First-principles data

formula  system  functional  remark  shortest Al(adsorbate)-Ge(surface) bond length [Å]  shortest O(adsorbate)-Si(surface) bond length [Å]  largest change in d(Al–O) from the free to the adsorbed molecule [Å]  largest change in d(C–O) from the free to the adsorbed molecule [Å]  largest change in d(Al–C) from the free to the adsorbed molecule [Å]
AlMe2(OiPr) adsorbed on bare Si0.5Ge0.5(100), with buckled dimers (p(2×2))  coverage 0.82 per nm², intact  r²SCAN+rVV10  one random arrangement of the alloy; at best metastable, as a reacted form is lower in r2SCAN+rVV10  2.53  1.75  0.221  0.065  0.015